Computed values

HSE06 gives the (010) face of ytterbium dibromide (space group Pbcn) (8.1-Å-thick slab) an electron affinity of 2.52 eV.

r2SCAN predicts that the (100) face of NaIBr3 (space group P-1) (11.1-Å-thick slab) has an electron affinity of 4.86 eV.

PBEsol predicts that the (11-20) face of VMnRbCl6 (space group P312) (6.3-Å-thick slab) has an electron affinity of 4.97 eV.

PBEsol predicts that the (100) face of BiCaO2I (space group I4mm) (4.0-Å-thick slab) has an electron affinity of 3.15 eV.

MS1 gives the (10-10) surface of Rb2LiCrBr6 (space group P-3m1) (12.6 Å film) an electron affinity of 3.33 eV.

PBEsol predicts that the (100) face of HgAg2SI2 (space group Cmc21) (13.6-Å-thick slab) has an electron affinity of 4.34 eV.

PBEsol predicts that the (001) face of barium silicofluoride (space group Fm-3m) (12.8-Å-thick slab) has an electron affinity of 1.72 eV.

GAM predicts that the (001) face of CrLaS3 (space group Pnma) (6.5-Å-thick slab) has an electron affinity of 4.14 eV.

r2SCAN predicts that a two-dimensional structure of Ga2In2S3Se (remark: doubtful) has an electron affinity of 4.17 eV.

LDA predicts that the (001) face of scheelite-type scandium orthovanadate (7.9-Å-thick slab) has an electron affinity of 5.67 eV.

HSE06 gives the (11-20) face of CoSrSeO6 (space group P312) (9.7-Å-thick slab) an electron affinity of 5.32 eV.

PBEsol predicts that a (11-20)-oriented film of AcNaTe2 (parent-cubic {110} orientation, thickness of about 9 Å, with replacement of the outermost actinium by antimony) has an electron affinity of 3.95 eV.

vdW-DF2 gives the (100) surface of MgHgS2 (space group Pna21) (10.6 Å film) an electron affinity of 4.32 eV.

r2SCAN gives the (100) face of Tl5Br4I (space group C2/m) (6.8-Å-thick slab) an electron affinity of 3.03 eV.

PBEsol predicts that the (110) face of Ag2GeTe3 (space group Cmc21) (6.6-Å-thick slab) has an electron affinity of 4.37 eV.

LDA gives the (100) face of Sn2Ge3C (space group Imm2) (3.9-Å-thick slab) an electron affinity of 4.13 eV.

r2SCAN predicts that the (100) face of NiY2BaO5 (space group Immm) (3.7-Å-thick slab) (remark: not the ground state) has an electron affinity of 1.81 eV.

HSE06 gives the (10-10) face of RuPdF6 (space group R-3) (7.2-Å-thick slab) (remark: doubtful) an electron affinity of 5.94 eV.

WC predicts that the (010) face of ZnMgO2 (space group Pmc21) (11.2-Å-thick slab) has an electron affinity of 3.16 eV.

r2SCAN+D3(BJ)-ATM gives a two-dimensional structure of HgCa2Br6 (space group C2/m) (2 layers thick) an electron affinity of 4.85 eV.

HSE06 gives the (010) face of In2AgTe3I (space group Cm) (4.4-Å-thick slab) an electron affinity of 3.44 eV.

HSE12s predicts that the (001) surface of Ba5P4 (space group Cmce) (8.3 Å film) has an electron affinity of 1.16 eV.

PBEsol gives the (100) face of CuScOS (space group P4/nmm) (12.6-Å-thick slab) an electron affinity of 3.10 eV.

HSE06 gives the (010) face of Zn2SeTe (space group Cm) (10.4-Å-thick slab) an electron affinity of 3.35 eV.